Calculated properties

With PET-OMAD-S (machine-learned potential), we obtain for Sn2PbSi (space group R3m) a lowest optical phonon at the zone centre (negative if imaginary) of 30.09 cm⁻¹. With PBE+D2, we obtain for 2H-gallium phosphide a lowest optical phonon at the zone centre (negative if imaginary) of 70.33 cm⁻¹. Calculations on ScGa3O6 (space group R3) with MACE-MPA-0+D3(BJ) (machine-learned potential) yield a lowest optical phonon at the zone centre (negative if imaginary) of 154.5 cm⁻¹. With PET-MAD-S 1.6 (machine-learned potential), we obtain for Y4GaSb (space group R-3m) a lowest optical phonon at the zone centre (negative if imaginary) of 63.19 cm⁻¹. Calculations on chalcopyrite-type LiPN2 ((001) in-plane biaxial strain of -1.5%) with GGA-PBE yield a lowest optical phonon at the zone centre (negative if imaginary) of 335.4 cm⁻¹. With GFN1-xTB (tight binding), we obtain for wurtzite gallium nitride (space group P63mc) ((0001) in-plane biaxial strain of +1.2%) a lowest optical phonon at the zone centre (negative if imaginary) of 96.41 cm⁻¹. With PBE+D3(BJ), we obtain for ordered W0.5Mo0.5S2 (space group P-6m2) ((0001) in-plane biaxial strain of -1.2%) a lowest optical phonon at the zone centre (negative if imaginary) of 33.68 cm⁻¹, a mean electronic relative permittivity of 12.08 and a long-wavelength refractive index (mean over directions) of 3.476. With GGA-PBE, we obtain for Zn3S2Se (space group I-4m2) a lowest optical phonon at the zone centre (negative if imaginary) of 72.26 cm⁻¹. Calculations on AgAl3 (space group P4/mmm) with PET-OMAD-S (machine-learned potential) yield a lowest optical phonon at the zone centre (negative if imaginary) of 79.46 cm⁻¹. Calculations on ScAl3C3 (space group P63/mmc) (+1% axial strain in the [0001] direction) with r2SCAN meta-GGA yield a lowest optical phonon at the zone centre (negative if imaginary) of 65.37 cm⁻¹. With DFT-LDA, we obtain for cubic perovskite silver tantalate ((001) in-plane biaxial strain of -2%) a lowest optical phonon at the zone centre (negative if imaginary) of -141.9 cm⁻¹. With rigid-ion Morse (force field), we obtain for anatase-type tin dioxide (space group I41/amd) a lowest optical phonon at the zone centre (negative if imaginary) of 173.4 cm⁻¹. With MACE-MPA-0 (machine-learned potential), we obtain for CoNi7Al8 (space group Pmmm) a lowest optical phonon at the zone centre (negative if imaginary) of 110.5 cm⁻¹. With GFN1-xTB (tight binding), we obtain for Al3PAs2 (space group P3m1) a lowest optical phonon at the zone centre (negative if imaginary) of 45.71 cm⁻¹. Calculations on aluminum antimonide (AlSb) (space group Pmmn) with SevenNet-0 (machine-learned potential) yield a lowest optical phonon at the zone centre (negative if imaginary) of 15.78 cm⁻¹. With GGA-PBEsol, we obtain for epsilon-cobalt monosilicide ((111) in-plane biaxial strain of +1.6%) a lowest optical phonon at the zone centre (negative if imaginary) of 189.2 cm⁻¹. With PET-OMAD-S (machine-learned potential), we obtain for TiPtPd2Ge2 (space group P2/m) a lowest optical phonon at the zone centre (negative if imaginary) of 36.57 cm⁻¹. With WC, we obtain for a two-dimensional crystal of MoSSe (under an in-plane biaxial strain of +3%) a lowest optical phonon at the zone centre (negative if imaginary) of 200.0 cm⁻¹. With r2SCAN meta-GGA, we obtain for Hf3ZrO8 (space group P-42m) a lowest optical phonon at the zone centre (negative if imaginary) of 65.20 cm⁻¹, a mean electronic relative permittivity of 4.816, a long-wavelength refractive index (mean over directions) of 2.195 and a birefringence (extraordinary less ordinary index) of -0.115. Calculations on theta-tantalum nitride with optB88-vdW yield a lowest optical phonon at the zone centre (negative if imaginary) of 513.0 cm⁻¹. With SevenNet-0 (machine-learned potential), we obtain for Pb4HfO6 (space group R-3c) a lowest optical phonon at the zone centre (negative if imaginary) of -92.46 cm⁻¹. With PET-OMat-S (machine-learned potential), we obtain for Au3Sb (space group P-6m2) a lowest optical phonon at the zone centre (negative if imaginary) of 34.16 cm⁻¹. With GGA-PBE, we obtain for B1 hafnium carbide ((001) in-plane biaxial strain of +0.5%) a lowest optical phonon at the zone centre (negative if imaginary) of 411.6 cm⁻¹. Calculations on AlSiGeNbO8 (space group I-4m2) with DFT-LDA yield a lowest optical phonon at the zone centre (negative if imaginary) of 111.1 cm⁻¹.